DFT results

an O vacancy in amorphous In-Ga oxide (In:Ga = 1:2), mean over sites / r2SCAN (remark: a learned potential made the glass; not checked against measurements; the RPA puts such levels lower in energy; some of its traps are shallow in r2SCAN, and may ionise in a larger cell) / (+2/0) CTL below the CBM: -0.23 eV / thermodynamic transition level ε(+2/0) measured downwards from the CBM, after any downhill hop in each charge state: -0.36 eV
O interstitial in an amorphous In-Zn mixed oxide (In:Zn = 5:1 by moles of metal), site where the defect resides as a peroxide in charge state 0, first O coordinated by Zn (2.02 Å), Zn (2.04 Å), In (2.26 Å), second O by In (2.14 Å), In (2.15 Å) / HSE06 (relaxed in HSE06) (remark: a learned potential made the glass; not checked against measurements, and a related check on crystals missed; one site in one model; includes a lasting rearrangement of the glass) / (0/-1) CTL below the CBM: 0.78 eV / (-1/-2) CTL below the CBM: 0.32 eV / (0/-2) CTL above the VBM: 1.42 eV / (0/-1) CTL above the VBM: 1.19 eV / (-1/-2) CTL above the VBM: 1.65 eV
V_O in a-In-Sn-O (In:Sn = 5:1), site-averaged / HISS (remark: a learned potential made the glass; not checked against measurements; some of its traps are shallow in r2SCAN, and may ionise in a larger cell; leaves out sites that trap nothing; at some sites another trap is over 1 eV lower) / (+2/0) CTL below the CBM: -0.49 eV / thermodynamic transition level ε(+2/0) measured downwards from the CBM, after any downhill hop in each charge state: -0.73 eV / E_CBM − E(+2/0) with both charge states at the same site: -0.35 eV
O_i in a-In-Ga-Zn-O (In:Ga:Zn = 1:3:6), site where the 0 charge state forms a peroxide anion, one O coordinated to three Zn at 1.92, 1.95 and 2.24 Å, the other to two Zn at 1.98 and 2.10 Å / DD-PBE0 (remark: a learned potential made the glass; not checked against measurements, and a related check on crystals missed; a single hole may be bound too weakly; one site in one model; includes a lasting rearrangement of the glass) / (0/-1) CTL below the CBM: 1.92 eV / (-1/-2) CTL below the CBM: 1.84 eV / (0/-1) CTL above the VBM: 2.02 eV
H interstitial in an amorphous Ga-Sn mixed oxide (Ga:Sn = 1:1 by moles of metal), site-averaged / DD-PBE0 (remark: a learned potential made the glass; not checked against measurements) / (+1/-1) CTL below the CBM (hydridic H only at charge -1): -0.63 eV
H_i in a-In-Sn-Zn-O (In:Sn:Zn = 4:1:1), sample #5, 150 atoms / HISS (remark: a learned potential made the glass; not checked against measurements) / depth of the (+1/-1) level below the conduction band edge with each charge state at its most stable site and only the hydride counted at -1: -0.99 eV / Ec − E(+1/-1), lowest-energy site for each charge state: -0.67 eV
O interstitial in an amorphous Ga-Zn mixed oxide (Ga:Zn = 5:1 by moles of metal), where the defect of charge 0 is a peroxide species, each O coordinated to Ga and Zn, the first at 1.98 and 2.02 Å, the second at 1.89 and 2.06 Å, respectively / HISS (remark: a learned potential made the glass; not checked against measurements, and a related check on crystals missed; a single hole may be bound too weakly; one site in one model) / (-1/-2) CTL below the CBM: 2.51 eV / (-1/-2) CTL above the VBM: 1.93 eV
O interstitial defect in a low-density amorphous InGaZnO₄ network (5.53 g cm⁻³), at a site where it rests at charge 0 as a peroxide ion, with O bonded to Zn at 1.89 Å, In at 2.10 Å, and O bonded to Ga at 1.88 Å, Zn at 2.13 Å / HISS (remark: a learned potential made the glass; not checked against measurements, and a related check on crystals missed; a single hole may be bound too weakly; one site in one model) / (0/-1) CTL below the CBM: 0.96 eV / (-1/-2) CTL below the CBM: 1.89 eV / (-1/-2) CTL above the VBM: 1.41 eV
Si2ON2 (Cmc21), Sb on Si's site / HSE06 (remark: a charge may not be stable; an unsure finite-size correction; the carriers may be the host's own; the host's gap may be too narrow; this method missed its lab check) / (-3/-5) CTL below the CBM: 0.15 eV
CuAu-ordered Ga₀.₅Al₀.₅As, zirconium incorporated on the aluminum sublattice, ordered alloy / DD-RSH-CAM (remark: less sure for a partly filled d or f shell; a charge may not be stable; this method missed its lab check) / (0/-1) CTL below the CBM: 0.04 eV
interstitial O in amorphous In-Ga-Zn oxide (In:Ga:Zn = 2:1:2), at a site where it rests at charge 0 as a peroxide ion, with O bonded to Zn at 2.10 Å, In at 2.20 Å, In at 2.23 Å, and O bonded to In at 2.30 Å, In at 2.41 Å, In at 2.44 Å / DD-PBE0 (remark: a learned potential made the glass; not checked against measurements, and a related check on crystals missed; a single hole may be bound too weakly; one site in one model) / (0/-1) CTL below the CBM: 0.66 eV / (-1/-2) CTL below the CBM: 1.89 eV / (0/-1) CTL above the VBM: 2.57 eV / (-1/-2) CTL above the VBM: 1.34 eV
interstitial O in amorphous In-Zn oxide (In:Zn = 1:3), at a site where it rests at charge 0 as a peroxide ion, with O bonded to Zn at 1.98 Å, Zn at 2.04 Å, Zn at 2.42 Å, and O bonded to Zn at 1.98 Å, Zn at 2.04 Å / HSE06 (relaxed in HSE06) (remark: a learned potential made the glass; not checked against measurements, and a related check on crystals missed; the RPA puts such levels lower in energy; one site in one model; includes a lasting rearrangement of the glass) / (0/-2) CTL below the CBM: 0.55 eV
H interstitial in an amorphous In-Sn mixed oxide (In:Sn = 1:1 by moles of metal), site-averaged / HSE06 (relaxed in HSE06) (remark: a learned potential made the glass; not checked against measurements; the RPA puts such levels lower in energy; some of its traps are shallow in r2SCAN, and may ionise in a larger cell) / (+1/-1) CTL below the CBM: -0.89 eV / thermodynamic transition level ε(+1/-1) measured downwards from the CBM, after any downhill hop in each charge state: -0.92 eV
H interstitial in an amorphous In-Ti mixed oxide (In:Ti = 5:1 by moles of metal), sample #1, 155 atoms / HSE06 (relaxed in HSE06) (remark: a learned potential made the glass; not checked against measurements; the RPA puts such levels lower in energy) / depth of the (+1/-1) level below the conduction band edge with each charge state at its most stable site and only the hydride counted at -1: -0.83 eV / Ec − E(+1/-1), lowest-energy site for each charge state: -0.40 eV
interstitially incorporated O₂ molecule in amorphous indium-zinc oxide (In:Zn molar ratio of 1:1), site bordering a void, where at charge 0 it is a triplet O₂ molecule bonded to In (O–In 2.58 Å) and to Zn (O–Zn 2.19 Å) / HISS (remark: a learned potential made the glass; not checked against measurements, and a related check on crystals missed; one site in one model; includes a lasting rearrangement of the glass) / (-1/-2) CTL below the CBM: 0.52 eV
interstitial hydrogen in amorphous indium–gallium–tin–zinc oxide, In:Ga:Sn:Zn = 2:1:1:2, sample #6, 145 atoms / HSE06 (remark: a learned potential made the glass; not checked against measurements; the RPA puts such levels lower in energy) / depth of the (+1/-1) level below the conduction band edge with each charge state at its most stable site and only the hydride counted at -1: -1.20 eV / Ec − E(+1/-1), lowest-energy site for each charge state: -0.92 eV